DFT results

According to r2SCAN, Sr₃CaTiO₆ in I4mm, #107 has a density of 4.59 g/cm³ and a cohesive energy of 5.85 eV/atom.